Calculated properties

According to RPBE, a sheet of NaSbSeTe (+1.2% uniaxial strain along a shortest lattice vector) has an electron affinity of 4.32 eV. According to r2SCAN, a sheet of Pb₂SSe (remark: doubtful) has an electron affinity of 2.68 eV. According to PBE, a sheet of GaIn₃Te₄ (+1.5% biaxial strain in its plane) has an electron affinity of 4.30 eV. According to HSEsol, a sheet of BiScSeTe2 has an electron affinity of 4.50 eV. At the WC level, a sheet of GaIn₂Se₃ (+0.5% uniaxial strain along a shortest lattice vector) shows an electron affinity of 4.05 eV. At the vdW-DF-C09 level, a sheet of GeSc₂Se₄ (+0.75% biaxial strain in its plane) (remark: doubtful) shows an electron affinity of 4.96 eV. According to r2SCAN, a sheet of BiSbSe3 has an electron affinity of 4.84 eV. According to SCAN, a sheet of MoSeS (remark: doubtful) has an electron affinity of 4.02 eV. At the PBE+D3 level, a sheet of SbInSe₂Te (+2% biaxial strain in its plane) shows an electron affinity of 5.13 eV. According to LDA, a sheet of MoWS₄ (+2% biaxial strain in its plane) has an electron affinity of 4.69 eV. According to RPBE, a sheet of Ga2SeS (remark: doubtful) has an electron affinity of 3.92 eV. At the LDA level, a sheet of WS₂ shows an electron affinity of 3.96 eV. At the r2SCAN level, a sheet of Bi₂OSe₂ shows an electron affinity of 4.15 eV. According to HSEsol, a sheet of GeSe (+0.75% biaxial strain in its plane) has an electron affinity of 4.21 eV. At the RPBE level, a sheet of Sc₂Se₂Te shows an electron affinity of 4.42 eV. At the PBEsol level, a sheet of GaSnSbS4 (remark: doubtful) shows an electron affinity of 4.69 eV. According to r²SCAN+rVV10, a sheet of WTe₂ has an electron affinity of 3.70 eV. According to HSE06, a sheet of In2SeS (remark: doubtful) has an electron affinity of 4.09 eV. According to PBE, a sheet of SnBa₅O₆ (on the lattice of Pb5SnO6) (remark: doubtful) has an electron affinity of 1.15 eV. At the HSE06 level, a sheet of Mg2Cd2I5Cl3 (+4% biaxial strain in its plane) shows an electron affinity of 3.61 eV. According to LDA, a sheet of Bi₂AsSb₃Se₄Te₅ (+2.4% uniaxial strain along a shortest lattice vector) (remark: doubtful) has an electron affinity of 4.83 eV. According to LDA, a sheet of Ge₂PBr (+1% biaxial strain in its plane) has an electron affinity of 4.69 eV. According to r2SCAN, a sheet of Sn₃Se₄S₂ has an electron affinity of 5.20 eV. According to PBE, a sheet of In₆Se₅S (+1% biaxial strain in its plane) (remark: doubtful) has an electron affinity of 4.65 eV. At the PBEsol level, a sheet of CdAs₂SnS₆ (on the lattice of CdP2SnS6) shows an electron affinity of 4.63 eV. At the HSE06@PBE level, a sheet of HfSeO (+0.5% biaxial strain in its plane) (remark: doubtful) shows an electron affinity of 1.92 eV. According to LDA, a sheet of Cs₂Se has an electron affinity of 1.24 eV. At the MS2 level, a sheet of HfSTe (+1% biaxial strain in its plane) shows an electron affinity of 4.70 eV. According to PBEsol, a sheet of InCuSe₂ (on the lattice of CuInTe2) has an electron affinity of 4.74 eV. According to LAK, a sheet of Bi5SbS9 (+1% biaxial strain in its plane) has an electron affinity of 5.13 eV. According to LDA, a sheet of Mo₂SSe₃ (remark: doubtful) has an electron affinity of 4.43 eV. At the r2SCAN level, a sheet of InSbSeTe₂ (on the lattice of BiSbSeTe2) (remark: doubtful) shows an electron affinity of 4.91 eV.